DFT results

With rev-vdW-DF2 on r²SCAN+rVV10 geometries, we obtain for the reaction W-O + HF → W-F + H-O of one molecule with one W-O bond in a-WO₃ (a single typical 1.94 Å bond between the attacked W (bound to 6 O) and the leaving O (bound to 2 W, bond angle 121°)) (remark: not checked against measurements; a learned potential made the glass; its cells are open ones, with large voids; the search is unsure in glasses with a metal) an E(pre-reaction complex) − E(empty glass) − E(free molecule) of -0.28 eV.